Calculated properties

r2SCAN+rVV10 with HSE06 band edges run on 1L Bi2Te3/Ag (110) (remark: this method failed a lab check: a barrier's change between two contacts, against spectra) finished: electron Schottky barrier = -0.989 eV, hole Schottky barrier = 1.427 eV
r2SCAN+rVV10 run on hexagonal CuS (0001)/orthorhombic CrB (111) junction finished: work of separation W_sep = 1.65 J/m2, shortest interatomic distance across the interface = 2.03 Å, contact potential difference = 0.54 eV